Relaxed structures from a DFT study of Au on B's site in Al7BN8 (Cm)

They can include metastable forms and reference structures, such as a clean host or a free molecule. Learned potentials proposed many of the starting structures, and made any amorphous part.

A periodic cell (Al105AuB14N120, charge +1, atomic moments summing to 0.7 μB), relaxed in r2SCAN:
240
Lattice="9.7746 -9.1373 5.2844 -9.7746 -9.1373 -5.2844 4.8652 -9.1373 -10.5552" pbc="T T T"
N -1.733 -20.185 -13.302
N -1.734 -16.363 -13.303
Al -4.871 -16.674 -13.172
Al 0.042 -13.649 -13.13
Au -2.159 -18.273 -12.488
N 0.833 -21.379 -12.268
N 0.408 -18.274 -12.3
N -4.254 -15.201 -12.271
N 0.833 -15.169 -12.268
Al -2.425 -15.042 -12.242
N 2.972 -21.337 -10.673
N 2.972 -15.212 -10.673
N -1.923 -12.163 -10.67
Al 4.866 -21.325 -10.553
Al -4.92 -15.217 -10.556
Al 4.866 -15.225 -10.552
Al 4.862 -9.138 -10.553
N 3.115 -24.37 -10.532
Al 0.11 -21.341 -10.521
N 3.059 -18.275 -10.55
N -1.772 -15.21 -10.525
Al 0.11 -15.208 -10.522
Al -0.027 -12.167 -10.55
N 3.115 -12.18 -10.532
Al 0.033 -18.275 -10.44
N -1.814 -18.275 -10.184
Al 2.467 -10.689 -9.653
N 5.486 -25.902 -9.645
Al 2.473 -22.886 -9.637
N 5.483 -22.819 -9.631
N 0.625 -19.808 -9.616
Al 2.495 -19.789 -9.632
N 5.458 -19.817 -9.634
Al 2.495 -16.761 -9.632
N -4.296 -16.712 -9.63
N 0.625 -16.741 -9.616
N 5.458 -16.734 -9.634
N -4.284 -13.727 -9.642
Al -2.403 -13.706 -9.627
N 0.593 -13.664 -9.628
Al 2.473 -13.664 -9.637
N 5.483 -13.73 -9.631
N 0.595 -10.677 -9.632
N 5.486 -10.648 -9.644
Al -2.427 -16.636 -9.538
Al 4.927 -22.827 -7.857
Al 9.819 -19.794 -7.851
Al 9.819 -16.757 -7.851
Al -4.827 -13.697 -7.866
Al 4.928 -13.723 -7.857
Al -4.824 -10.671 -7.866
Al 4.903 -10.739 -7.887
Al 0.059 -10.646 -7.857
N 3.017 -22.966 -7.796
N 7.901 -22.593 -7.786
N 7.901 -19.892 -7.797
Al 0.064 -19.823 -7.835
Al 4.936 -19.777 -7.847
N 3.022 -19.671 -7.793
N 3.022 -16.879 -7.793
Al 4.936 -16.773 -7.848
Al 0.064 -16.728 -7.835
N 7.901 -16.658 -7.797
N 7.901 -13.957 -7.786
N -1.855 -13.824 -7.789
Al 9.817 -13.763 -7.845
Al 0.059 -13.712 -7.849
N 3.018 -13.584 -7.796
N -6.739 -10.786 -7.81
N 3.008 -10.797 -7.806
N -1.857 -10.532 -7.799
N 3.008 -7.479 -7.806
N -1.855 -16.589 -7.732
N 0.648 -21.332 -6.98
Al 2.486 -21.32 -6.973
N 5.685 -21.302 -7.011
B 7.331 -21.275 -7.014
N 10.417 -21.294 -6.978
N 0.801 -18.275 -7.013
B 2.438 -18.275 -6.993
N 5.524 -18.275 -6.982
Al 7.362 -18.275 -6.966
N 10.582 -18.275 -7.003
B 7.332 -15.275 -7.014
N 10.417 -15.256 -6.978
N -4.079 -15.225 -7.009
B -2.44 -15.22 -6.964
N 0.648 -15.218 -6.98
Al 2.486 -15.231 -6.973
N 5.685 -15.249 -7.011
Al 7.351 -12.37 -6.958
B -7.321 -12.211 -7.024
N -4.232 -12.186 -7.012
Al -2.394 -12.18 -6.983
N 0.808 -12.18 -7.012
B 2.429 -12.188 -6.994
N 5.521 -12.212 -6.987
N -4.073 -9.137 -7.026
B -2.437 -9.137 -7.013
N 0.656 -9.138 -6.997
Al 2.493 -9.138 -6.99
N 5.504 -9.138 -7.041
N -6.79 -12.231 -5.473
N 2.964 -18.274 -5.4
N 12.74 -18.275 -5.387
N -1.92 -15.219 -5.378
N 7.852 -15.249 -5.386
N 2.959 -12.182 -5.4
N -1.898 -9.137 -5.416
N 2.959 -6.093 -5.4
N 3.127 -21.32 -5.252
Al 5.003 -21.311 -5.253
Al 4.863 -18.275 -5.271
Al 9.88 -18.275 -5.251
Al -0.019 -15.228 -5.267
N 3.127 -15.229 -5.252
Al 5.004 -15.238 -5.254
Al 9.748 -15.245 -5.265
Al -4.892 -12.198 -5.304
N -1.753 -12.191 -5.258
Al 0.12 -12.189 -5.257
Al 4.855 -12.195 -5.272
Al -4.749 -9.138 -5.27
Al -0.007 -9.138 -5.287
N 3.113 -9.137 -5.254
Al 0.119 -6.086 -5.257
Al 0.117 -18.275 -5.249
N 8.008 -18.275 -5.246
N 8.003 -12.202 -5.241
N -6.639 -9.137 -5.239
Al 4.983 -9.138 -5.204
Al -7.285 -10.711 -4.472
Al -7.285 -7.564 -4.473
N 0.605 -19.824 -4.357
Al 2.485 -19.829 -4.367
N 5.487 -19.768 -4.354
Al 7.366 -19.758 -4.357
Al -2.399 -16.784 -4.358
N 5.487 -16.782 -4.354
Al 7.366 -16.792 -4.356
N 0.605 -16.726 -4.357
Al 2.485 -16.72 -4.366
Al 12.242 -16.724 -4.369
N -4.292 -13.683 -4.352
Al -2.404 -13.669 -4.357
N 0.604 -13.731 -4.358
Al 2.481 -13.74 -4.372
N 5.491 -13.686 -4.357
N -4.241 -10.694 -4.405
Al -2.372 -10.688 -4.398
N 0.589 -10.635 -4.354
Al 2.472 -10.633 -4.361
N -4.241 -7.58 -4.406
Al -2.373 -7.586 -4.398
N 0.588 -7.64 -4.355
Al 2.472 -7.642 -4.361
N 0.604 -4.544 -4.357
Al 2.481 -4.535 -4.372
N 10.37 -16.736 -4.347
Al 7.371 -13.706 -4.343
N 10.367 -13.748 -4.344
Al 7.347 -10.777 -4.253
N 5.478 -10.7 -4.345
Al 0.073 -16.765 -2.58
Al 9.834 -16.766 -2.572
Al 4.951 -16.74 -2.582
Al 0.068 -13.694 -2.584
Al 4.948 -13.714 -2.581
Al 9.833 -13.701 -2.565
Al -4.731 -10.792 -2.641
Al 0.046 -10.666 -2.576
Al 4.934 -10.652 -2.56
Al 0.046 -7.609 -2.576
Al 4.934 -7.622 -2.561
Al -4.732 -7.481 -2.642
Al 0.068 -4.582 -2.584
N -1.844 -16.882 -2.518
N 7.918 -16.88 -2.514
N 3.035 -16.626 -2.525
N 3.029 -13.817 -2.538
N -1.847 -13.587 -2.514
N 7.919 -13.589 -2.505
N -1.9 -10.773 -2.524
N 3.021 -10.531 -2.522
N 3.022 -7.744 -2.522
N -1.9 -7.501 -2.523
N -1.847 -4.689 -2.514
N 3.029 -4.458 -2.538
N 7.919 -10.823 -2.447
N 0.663 -18.275 -1.71
Al 2.504 -18.274 -1.71
Al -2.385 -15.242 -1.702
N 0.816 -15.223 -1.746
B 2.454 -15.201 -1.74
N 5.542 -15.225 -1.728
Al 7.38 -15.232 -1.699
N 10.582 -15.233 -1.727
B 12.204 -15.225 -1.709
B -2.43 -12.235 -1.697
N 0.643 -12.177 -1.72
Al 2.486 -12.177 -1.708
N 5.696 -12.187 -1.724
B 7.334 -12.192 -1.68
Al -2.437 -9.137 -1.718
N 0.799 -9.138 -1.735
B 2.442 -9.137 -1.716
N 5.536 -9.137 -1.713
Al 7.378 -9.137 -1.68
N 0.642 -6.098 -1.719
Al 2.486 -6.098 -1.708
B -2.43 -6.04 -1.697
N 0.816 -3.052 -1.746
Al -2.385 -3.033 -1.702
N 2.984 -15.181 -0.189
N 7.854 -12.193 -0.093
N 2.969 -9.138 -0.127
Al 0.121 -15.216 0.008
Al 4.882 -15.213 -0.019
N 8.021 -15.222 0.026
N 3.124 -12.167 0.019
Al 5.002 -12.176 0.029
Al 9.755 -12.185 0.017
Al 0.1 -9.138 0.015
Al 4.873 -9.138 0.006
N 8.015 -9.137 0.042
N 3.124 -6.108 0.018
Al 5.002 -6.099 0.029
Al 0.121 -3.059 0.008
Al 2.498 -13.654 0.912
N 5.483 -13.73 0.933
Al 7.371 -13.743 0.928
Al 2.482 -10.68 0.913
N 5.494 -10.632 0.928
Al 7.375 -10.628 0.927
Al 2.482 -7.595 0.914
N 5.494 -7.643 0.928
Al 2.498 -4.621 0.912
Al 9.847 -10.647 2.705
N 7.931 -10.531 2.766
B 7.345 -9.138 3.563

A periodic cell (Al105AuB14N120, charge -2), relaxed in r2SCAN with forces of up to 0.10 eV/Å left:
240
Lattice="9.7746 -9.1373 5.2844 -9.7746 -9.1373 -5.2844 4.8652 -9.1373 -10.5552" pbc="T T T"
N -1.652 -20.212 -13.37
N -1.649 -16.334 -13.372
Al -4.919 -16.682 -13.163
Al 0.035 -22.843 -13.12
Al 0.034 -13.704 -13.12
Au -2.503 -18.261 -12.402
N 0.864 -21.343 -12.272
N 0.601 -18.274 -12.27
N -4.252 -15.209 -12.276
N 0.865 -15.203 -12.271
Al -2.405 -15.132 -12.264
N 2.998 -21.323 -10.668
N 2.999 -15.223 -10.668
N -1.919 -12.171 -10.664
Al -4.913 -15.233 -10.562
Al -0.025 -12.185 -10.555
N 3.119 -24.352 -10.541
Al 0.117 -21.312 -10.535
Al -0.002 -18.273 -10.491
N 3.125 -18.273 -10.531
N -1.765 -15.224 -10.525
Al 0.118 -15.234 -10.534
N 3.12 -12.194 -10.541
Al 4.867 -9.136 -10.533
N -1.781 -18.275 -10.137
Al 2.459 -10.711 -9.653
N 5.475 -25.896 -9.641
Al 2.482 -22.863 -9.643
N 5.499 -22.821 -9.627
N 0.649 -19.8 -9.621
Al 2.503 -19.773 -9.639
N 5.485 -19.819 -9.627
Al 2.504 -16.773 -9.639
N -4.309 -16.721 -9.626
Al -2.418 -16.691 -9.567
N 0.65 -16.747 -9.621
N 5.486 -16.727 -9.626
N -4.283 -13.732 -9.641
Al -2.4 -13.73 -9.637
N 0.602 -13.679 -9.635
Al 2.483 -13.683 -9.643
N 5.5 -13.725 -9.627
N 0.587 -10.686 -9.647
N 5.476 -10.651 -9.641
Al 4.938 -22.836 -7.853
Al 0.052 -19.815 -7.863
Al 0.051 -16.732 -7.862
Al -4.814 -13.692 -7.86
Al 0.056 -13.723 -7.857
Al 4.939 -13.711 -7.853
Al -4.812 -10.666 -7.859
Al 4.854 -10.731 -7.881
N 3.022 -22.936 -7.806
N 7.893 -22.604 -7.76
N 7.914 -19.893 -7.794
Al 4.944 -19.779 -7.847
Al 9.826 -19.805 -7.846
N 3.032 -19.663 -7.791
N 3.033 -16.883 -7.792
Al 4.944 -16.768 -7.847
N 7.914 -16.653 -7.794
Al 9.827 -16.742 -7.846
N 7.894 -13.943 -7.761
N -1.854 -13.821 -7.794
N 3.023 -13.61 -7.806
N 2.952 -10.881 -7.823
N -6.731 -10.777 -7.819
Al 0.102 -10.639 -7.85
N -1.829 -10.529 -7.797
N 2.952 -7.391 -7.822
N -1.87 -16.559 -7.724
N 0.646 -21.317 -6.982
Al 2.486 -21.309 -6.979
N 5.686 -21.302 -7.009
B 7.337 -21.306 -7.01
N 10.418 -21.318 -6.989
N 0.801 -18.273 -7.017
B 2.445 -18.273 -7.005
N 5.534 -18.273 -6.982
Al 7.373 -18.273 -6.971
N 10.583 -18.273 -7.004
N -4.079 -15.222 -7
B -2.431 -15.237 -6.972
N 0.647 -15.23 -6.982
Al 2.487 -15.238 -6.979
N 5.686 -15.244 -7.01
B 7.337 -15.242 -7.009
N 10.418 -15.228 -6.989
Al 7.37 -12.278 -6.981
B -7.306 -12.202 -7.007
N -4.223 -12.179 -7
Al -2.38 -12.175 -6.98
N 0.793 -12.2 -7.009
B 2.418 -12.183 -7.024
N 5.523 -12.201 -6.992
N -4.048 -9.135 -7.024
B -2.404 -9.135 -7.003
N 0.734 -9.136 -7.001
Al 2.642 -9.136 -6.974
N 4.998 -9.139 -7.029
N -6.791 -12.204 -5.494
N 2.97 -18.273 -5.401
N 12.736 -18.273 -5.376
N -1.918 -15.213 -5.361
N 7.855 -15.237 -5.381
N 2.961 -12.18 -5.396
N -1.841 -9.136 -5.426
N 2.961 -6.091 -5.396
N 3.131 -21.314 -5.255
Al 5.01 -21.317 -5.252
Al 0.118 -18.273 -5.257
Al 4.874 -18.273 -5.267
Al -0.017 -15.225 -5.268
N 3.131 -15.232 -5.255
Al 5.011 -15.228 -5.252
Al 9.749 -15.223 -5.271
Al -4.889 -12.158 -5.277
N -1.742 -12.192 -5.256
Al 0.125 -12.194 -5.254
Al 4.862 -12.176 -5.279
N -6.619 -9.137 -5.261
Al -4.729 -9.136 -5.258
Al 0.055 -9.135 -5.292
Al 0.126 -6.077 -5.254
N 8.008 -18.272 -5.247
Al 9.882 -18.273 -5.25
N 8.009 -12.185 -5.242
N 3.031 -9.136 -5.161
Al 4.906 -9.137 -5.212
N 0.605 -19.818 -4.356
Al 2.489 -19.825 -4.366
N 5.499 -19.77 -4.352
Al 7.383 -19.762 -4.35
Al -2.394 -16.78 -4.357
N 5.499 -16.776 -4.353
Al 7.384 -16.783 -4.35
N 0.606 -16.728 -4.355
Al 2.489 -16.721 -4.365
N 10.362 -16.723 -4.362
Al 12.234 -16.698 -4.369
Al -2.405 -13.657 -4.351
N 0.617 -13.735 -4.354
Al 2.496 -13.734 -4.374
N 5.492 -13.676 -4.357
Al 7.374 -13.679 -4.354
N 10.376 -13.73 -4.351
Al -7.272 -10.675 -4.418
N -4.185 -10.673 -4.4
Al -2.333 -10.676 -4.386
Al -7.273 -7.598 -4.419
N -4.184 -7.6 -4.401
Al -2.332 -7.596 -4.387
N 0.617 -4.536 -4.353
Al 2.496 -4.537 -4.374
N -4.293 -13.666 -4.345
N 0.59 -10.65 -4.341
N 5.466 -10.689 -4.342
Al 7.357 -10.721 -4.282
Al 2.462 -10.644 -4.334
N 0.59 -7.621 -4.341
Al 2.463 -7.627 -4.334
Al 0.077 -16.763 -2.573
Al 9.876 -16.769 -2.565
Al 4.962 -16.742 -2.575
Al 0.078 -13.692 -2.58
Al 4.961 -13.716 -2.576
Al 9.83 -13.686 -2.573
Al -4.743 -10.707 -2.624
Al 0.066 -10.67 -2.564
Al 4.946 -10.651 -2.563
Al -4.74 -7.565 -2.624
Al 0.067 -7.602 -2.563
Al 4.946 -7.619 -2.563
Al 0.078 -4.58 -2.58
N -1.844 -16.877 -2.513
N 7.945 -16.879 -2.512
N 3.044 -16.633 -2.534
N 3.043 -13.812 -2.54
N -1.832 -13.581 -2.52
N 7.92 -13.587 -2.511
N -1.84 -10.775 -2.516
N 3.033 -10.536 -2.494
N 3.033 -7.734 -2.494
N -1.84 -7.498 -2.516
N -1.831 -4.691 -2.52
N 3.043 -4.459 -2.54
N 7.905 -10.85 -2.439
N 0.662 -18.273 -1.703
Al 2.509 -18.273 -1.702
Al -2.382 -15.221 -1.707
N 0.82 -15.222 -1.746
B 2.469 -15.206 -1.721
N 5.552 -15.228 -1.717
Al 7.394 -15.232 -1.695
N 10.568 -15.208 -1.725
B 12.192 -15.225 -1.74
B -2.415 -12.198 -1.7
N 0.666 -12.184 -1.708
Al 2.506 -12.186 -1.693
N 5.695 -12.187 -1.716
B 7.343 -12.172 -1.688
Al -2.406 -9.136 -1.698
N 0.828 -9.136 -1.728
B 2.455 -9.136 -1.704
N 5.543 -9.136 -1.708
Al 7.387 -9.136 -1.705
B -2.415 -6.072 -1.699
N 0.665 -6.088 -1.708
Al 2.505 -6.086 -1.692
Al -2.382 -3.05 -1.707
N 0.821 -3.049 -1.746
N 2.983 -15.206 -0.21
N 7.857 -12.196 -0.077
N 2.986 -9.136 -0.108
Al 4.886 -15.252 0.008
Al 0.132 -15.218 0.014
N 8.033 -15.216 0.028
Al 0.018 -12.188 0.011
N 3.133 -12.184 0.037
Al 5.009 -12.191 0.036
Al 9.758 -12.184 0.017
Al 0.134 -9.136 0.025
Al 4.886 -9.136 0.009
N 8.013 -9.136 0.035
Al 0.019 -6.084 0.011
N 3.133 -6.088 0.037
Al 5.009 -6.08 0.037
Al 0.133 -3.054 0.013
Al 7.37 -13.752 0.933
Al 2.516 -13.691 0.928
N 5.482 -13.743 0.939
Al 2.501 -10.689 0.924
N 5.499 -10.636 0.93
Al 7.381 -10.63 0.927
Al 2.502 -7.583 0.924
N 5.499 -7.636 0.93
Al 2.517 -4.58 0.928
Al 9.851 -10.646 2.712
N 7.931 -10.531 2.771
B 7.348 -9.136 3.578

A periodic cell (Al42AuB5N48, charge +2, net moment 2 μB), relaxed in HSE06 with forces of up to 0.11 eV/Å left:
96
Lattice="9.7657 0 0.0055 4.8829 -9.1373 0.0027 -0.0177 0 -10.5579" pbc="T T T"
Al 5.008 -0.001 -10.553
Al 4.998 -6.073 -10.547
N 12.899 -6.093 -10.537
Al 9.88 -3.065 -10.544
N 8.016 -3.046 -10.54
N 3.12 0 -10.521
Al 7.335 -7.584 -9.777
Al 2.452 -1.555 -9.78
N 10.4 -7.587 -9.681
Al 12.265 -7.592 -9.693
N 5.515 -1.552 -9.684
Al 7.38 -1.548 -9.695
N 5.471 -7.633 -9.637
Al 2.478 -4.625 -9.648
N 10.363 -4.599 -9.619
N 5.481 -4.539 -9.622
Al 7.361 -4.515 -9.646
N 10.353 -1.504 -9.634
N 8.046 -7.321 -8.036
N 3.161 -1.817 -8.039
Al 4.879 -7.551 -7.888
Al 9.943 -7.512 -7.92
Al 4.937 -4.591 -7.856
Al 9.82 -4.548 -7.853
Al 5.058 -1.624 -7.922
Al 9.761 -1.585 -7.885
N 12.73 -7.513 -7.8
N 3.028 -4.779 -7.793
N 7.911 -4.361 -7.789
N 7.84 -1.628 -7.801
Au 7.599 -9.136 -7.021
N 5.528 -6.1 -6.99
N 10.608 -6.058 -6.988
B 12.215 -6.08 -6.978
Al 7.349 -5.943 -6.956
Al 2.466 -3.195 -6.959
N 5.723 -3.079 -6.993
B 7.331 -3.053 -6.982
N 10.41 -3.037 -6.987
N 0.663 0 -7.004
N 5.288 0 -6.995
Al 7.322 0 -6.975
N 12.745 -6.095 -5.404
N 7.862 -3.042 -5.407
Al 4.868 -6.089 -5.27
N 8.005 -6.093 -5.251
N 3.122 -3.044 -5.255
Al 9.751 -3.049 -5.267
N 7.954 -0.001 -5.255
Al 9.891 -6.082 -5.242
Al 5.008 -3.056 -5.245
Al 0.064 0.001 -5.181
Al 4.953 0 -5.139
N 3.068 0 -4.937
Al 2.494 -4.555 -4.358
N 5.497 -4.601 -4.358
Al 7.377 -4.582 -4.355
N 10.38 -4.537 -4.356
N 5.471 -7.585 -4.337
N 10.405 -7.605 -4.331
Al 12.272 -7.623 -4.337
N 10.353 -1.552 -4.335
N 5.522 -1.532 -4.334
Al 7.389 -1.515 -4.339
Al 7.337 -7.488 -4.241
Al 2.453 -1.649 -4.245
Al 9.852 -7.587 -2.554
Al 4.959 -4.563 -2.58
Al 9.841 -4.575 -2.578
Al 4.969 -1.551 -2.557
N 12.803 -7.751 -2.505
Al 4.945 -7.621 -2.548
N 7.93 -7.449 -2.458
N 7.924 -4.692 -2.527
N 3.04 -4.445 -2.528
N 3.048 -1.686 -2.463
Al 9.829 -1.517 -2.545
N 7.922 -1.388 -2.507
N 5.718 -6.085 -1.735
B 7.348 -6.057 -1.714
N 10.441 -6.075 -1.714
Al 12.275 -6.089 -1.7
B 2.464 -3.087 -1.714
N 5.558 -3.062 -1.717
N 10.601 -3.052 -1.732
Al 7.391 -3.05 -1.703
N 0.679 0.001 -1.716
Al 2.515 0 -1.71
N 5.711 0 -1.748
B 7.344 -0.001 -1.729
N 7.869 -6.042 -0.16
N 2.985 -3.099 -0.165
N 7.878 -0.002 -0.143
Al 9.77 -6.076 -0.013
Al 4.887 -3.063 -0.017
Al 0.001 0 -0.011

A periodic cell (Al42AuB5N48, charge +1, net moment 1 μB), relaxed in HSE06 with forces of up to 0.14 eV/Å left:
96
Lattice="9.7657 0 0.0055 4.8829 -9.1373 0.0027 -0.0177 0 -10.5579" pbc="T T T"
Al 4.995 -6.076 -10.548
N 12.893 -6.095 -10.535
Al 9.878 -3.065 -10.545
N 8.01 -3.045 -10.538
N 3.114 -0.002 -10.497
Al 5.002 -0.002 -10.545
Al 7.347 -7.565 -9.735
N 10.393 -7.585 -9.678
Al 12.259 -7.593 -9.683
Al 2.462 -1.578 -9.739
N 5.511 -1.556 -9.682
Al 7.375 -1.547 -9.686
N 5.473 -7.627 -9.64
Al 2.475 -4.625 -9.639
N 10.356 -4.602 -9.619
N 5.473 -4.539 -9.622
Al 7.357 -4.514 -9.636
N 10.355 -1.512 -9.639
N 8.03 -7.25 -8.003
N 3.146 -1.894 -8.012
Al 4.886 -7.558 -7.884
Al 9.901 -7.495 -7.916
Al 4.926 -4.591 -7.851
Al 5.017 -1.647 -7.921
Al 9.769 -1.583 -7.883
N 12.733 -7.516 -7.804
N 3.02 -4.809 -7.785
Al 9.809 -4.551 -7.848
N 7.902 -4.333 -7.782
N 7.847 -1.626 -7.805
Au 2.748 -0.005 -7.223
N 0.667 -0.001 -7.052
N 5.522 -6.093 -6.987
N 10.608 -6.061 -6.985
B 12.216 -6.094 -6.987
Al 7.348 -5.923 -6.952
Al 2.465 -3.218 -6.957
N 5.726 -3.079 -6.989
B 7.332 -3.045 -6.993
N 10.404 -3.047 -6.985
N 5.288 -0.004 -7.023
Al 7.314 -0.002 -6.992
N 12.746 -6.101 -5.396
N 7.864 -3.038 -5.399
Al 4.869 -6.091 -5.27
Al 9.752 -3.05 -5.267
N 7.966 -0.002 -5.271
N 8.005 -6.079 -5.241
Al 9.889 -6.086 -5.243
N 3.124 -3.059 -5.247
Al 5.007 -3.055 -5.247
Al 0.092 0 -5.226
Al 4.932 -0.001 -5.169
N 3.083 0 -4.91
Al 2.495 -4.561 -4.354
N 5.498 -4.6 -4.357
N 10.381 -4.54 -4.355
N 5.475 -7.589 -4.347
N 10.409 -7.613 -4.338
Al 12.276 -7.633 -4.346
Al 7.347 -7.499 -4.256
Al 7.378 -4.576 -4.35
Al 2.464 -1.641 -4.26
N 5.526 -1.526 -4.342
Al 7.393 -1.507 -4.348
N 10.358 -1.548 -4.346
Al 4.952 -7.626 -2.557
Al 9.85 -7.592 -2.562
Al 4.96 -4.563 -2.582
Al 9.842 -4.577 -2.579
Al 4.967 -1.548 -2.565
Al 9.837 -1.514 -2.555
N 12.807 -7.754 -2.508
N 7.929 -7.447 -2.456
N 7.927 -4.685 -2.524
N 3.044 -4.455 -2.528
N 3.046 -1.691 -2.46
N 7.925 -1.386 -2.51
N 5.713 -6.086 -1.738
B 7.352 -6.061 -1.707
N 10.44 -6.08 -1.716
Al 12.275 -6.093 -1.7
B 2.468 -3.08 -1.711
N 5.556 -3.059 -1.719
N 10.596 -3.053 -1.735
Al 7.391 -3.046 -1.703
N 0.68 -0.001 -1.715
Al 2.517 -0.001 -1.694
N 5.709 -0.001 -1.744
B 7.348 -0.001 -1.727
N 7.863 -6.038 -0.166
N 2.979 -3.103 -0.173
N 7.88 -0.002 -0.142
Al 9.764 -6.08 -0.015
Al 4.88 -3.062 -0.018
Al 0.01 -0.001 -0.004

A periodic cell (Al42AuB5N48), relaxed in HSE06:
96
Lattice="9.7657 0 0.0055 4.8829 -9.1373 0.0027 -0.0177 0 -10.5579" pbc="T T T"
Al 4.998 -6.073 -10.543
N 12.895 -6.091 -10.531
Al 9.881 -3.065 -10.54
N 8.012 -3.047 -10.535
N 3.119 0 -10.532
Al 5.003 -0.001 -10.549
Al 7.357 -7.575 -9.741
N 10.413 -7.592 -9.684
Al 12.27 -7.594 -9.676
Al 2.473 -1.563 -9.745
N 5.529 -1.547 -9.687
Al 7.386 -1.544 -9.68
N 5.473 -7.629 -9.642
Al 2.48 -4.615 -9.634
N 10.359 -4.602 -9.616
N 5.476 -4.536 -9.619
Al 7.363 -4.523 -9.631
N 10.356 -1.508 -9.64
N 8.047 -7.229 -8.08
N 3.163 -1.91 -8.085
Al 4.903 -7.569 -7.876
Al 9.873 -7.505 -7.929
Al 4.99 -1.633 -7.932
Al 9.785 -1.568 -7.874
N 12.741 -7.524 -7.797
N 3.018 -4.808 -7.778
Al 4.926 -4.584 -7.847
Al 9.809 -4.555 -7.844
N 7.901 -4.33 -7.775
N 7.854 -1.616 -7.799
N 5.527 -6.091 -6.99
N 10.609 -6.071 -6.991
B 12.216 -6.094 -6.988
Al 7.363 -5.959 -6.977
Al 2.48 -3.179 -6.98
N 5.726 -3.066 -6.994
B 7.333 -3.043 -6.993
N 10.41 -3.046 -6.987
N 0.665 0 -7.015
Au 2.737 -0.002 -7.049
N 5.261 -0.002 -6.996
Al 7.299 -0.001 -6.973
N 12.75 -6.102 -5.396
N 7.869 -3.036 -5.398
Al 4.874 -6.09 -5.272
N 3.123 -3.052 -5.252
Al 5.006 -3.047 -5.252
Al 9.758 -3.048 -5.269
N 7.965 -0.001 -5.257
N 8.006 -6.086 -5.249
Al 9.888 -6.091 -5.248
Al 0.095 0 -5.21
Al 4.884 0 -5.128
N 3.064 0.001 -4.844
Al 2.496 -4.556 -4.365
N 5.498 -4.595 -4.36
Al 7.379 -4.581 -4.362
N 10.381 -4.543 -4.357
N 5.468 -7.581 -4.337
N 10.412 -7.607 -4.33
Al 12.273 -7.631 -4.342
Al 7.354 -7.519 -4.253
Al 2.471 -1.618 -4.256
N 10.352 -1.556 -4.335
N 5.529 -1.53 -4.333
Al 7.391 -1.508 -4.345
Al 4.952 -7.619 -2.554
Al 9.84 -7.584 -2.56
Al 4.959 -4.563 -2.583
Al 9.842 -4.576 -2.58
Al 4.957 -1.554 -2.563
Al 9.836 -1.518 -2.552
N 12.806 -7.753 -2.502
N 7.927 -4.673 -2.535
N 3.045 -4.465 -2.539
N 3.038 -1.72 -2.452
N 7.925 -1.385 -2.504
N 7.922 -7.418 -2.448
N 5.709 -6.081 -1.734
B 7.359 -6.063 -1.708
N 10.44 -6.076 -1.709
Al 12.275 -6.092 -1.697
B 2.476 -3.075 -1.711
N 5.556 -3.061 -1.712
N 10.591 -3.056 -1.731
Al 7.391 -3.046 -1.7
N 0.682 0 -1.721
Al 2.522 0 -1.72
N 5.706 0 -1.748
B 7.348 -0.001 -1.726
N 7.859 -6.034 -0.179
N 2.976 -3.104 -0.183
N 7.887 -0.001 -0.145
Al 9.759 -6.085 -0.005
Al 4.876 -3.054 -0.008
Al 0.014 0 -0.008

A periodic cell (Al42AuB5N48, charge -1, net moment 1 μB), relaxed in HSE06 with forces of up to 0.11 eV/Å left:
96
Lattice="9.7657 0 0.0055 4.8829 -9.1373 0.0027 -0.0177 0 -10.5579" pbc="T T T"
Al 9.737 -6.093 -10.551
Al 5.001 -6.075 -10.537
N 12.896 -6.086 -10.536
N 8.013 -3.052 -10.539
Al 9.883 -3.063 -10.536
N 3.122 0 -10.536
Al 5.005 -0.001 -10.547
Al 7.369 -7.583 -9.714
N 10.417 -7.596 -9.686
Al 12.268 -7.588 -9.67
Al 2.487 -1.555 -9.719
Al 7.386 -1.55 -9.673
N 5.535 -1.543 -9.69
N 5.48 -7.627 -9.64
Al 2.483 -4.611 -9.629
N 10.36 -4.604 -9.619
N 5.478 -4.533 -9.622
Al 7.366 -4.526 -9.625
N 10.365 -1.512 -9.639
N 8.087 -7.231 -8.075
N 3.204 -1.909 -8.08
Al 4.868 -7.562 -7.879
Al 9.898 -7.551 -7.905
Al 5.016 -1.588 -7.908
Al 9.753 -1.576 -7.877
N 12.729 -7.487 -7.804
N 3.02 -4.799 -7.776
Al 4.929 -4.575 -7.846
Al 9.811 -4.563 -7.843
N 7.901 -4.338 -7.771
N 7.848 -1.649 -7.807
Au 2.575 -0.004 -7.086
N 5.528 -6.091 -6.996
N 10.605 -6.07 -6.987
B 12.208 -6.094 -7.001
Al 7.369 -5.98 -6.984
Al 2.487 -3.159 -6.987
N 5.724 -3.068 -6.99
B 7.326 -3.042 -7.004
N 10.412 -3.046 -6.994
N 0.42 0 -7.022
N 5.445 -0.001 -6.99
Al 7.352 0 -6.97
N 12.756 -6.103 -5.391
N 7.875 -3.035 -5.393
Al 4.882 -6.095 -5.276
N 3.124 -3.053 -5.253
Al 5.005 -3.047 -5.252
Al 9.765 -3.044 -5.274
N 8.007 -6.086 -5.25
Al 9.888 -6.091 -5.248
Al 0.057 -0.001 -5.214
Al 4.901 -0.001 -5.183
N 7.945 0 -5.22
N 3.094 0.001 -4.863
Al 2.498 -4.554 -4.369
N 5.5 -4.596 -4.36
Al 7.381 -4.585 -4.367
N 10.383 -4.541 -4.356
N 5.475 -7.588 -4.342
N 10.406 -7.604 -4.33
Al 12.261 -7.629 -4.336
Al 7.366 -7.537 -4.269
Al 2.483 -1.6 -4.274
N 10.358 -1.55 -4.339
N 5.524 -1.534 -4.333
Al 7.379 -1.509 -4.338
Al 4.963 -7.621 -2.56
Al 9.838 -7.589 -2.566
Al 4.963 -4.559 -2.584
Al 9.845 -4.58 -2.581
Al 4.955 -1.55 -2.571
Al 9.845 -1.518 -2.557
N 12.815 -7.749 -2.495
N 7.921 -7.417 -2.45
N 7.931 -4.672 -2.535
N 3.049 -4.466 -2.537
N 3.037 -1.719 -2.454
N 7.932 -1.387 -2.497
N 5.704 -6.079 -1.731
B 7.357 -6.068 -1.708
N 10.433 -6.08 -1.702
Al 12.27 -6.091 -1.698
B 2.475 -3.069 -1.711
N 5.552 -3.057 -1.707
N 10.588 -3.059 -1.729
Al 7.388 -3.046 -1.701
N 0.682 0 -1.718
Al 2.523 0.001 -1.719
N 5.71 -0.001 -1.747
B 7.354 0.001 -1.722
N 7.854 -6.037 -0.18
N 2.972 -3.101 -0.185
N 7.895 0 -0.138
Al 4.873 -3.045 0.003
Al 0.025 -0.001 0.001
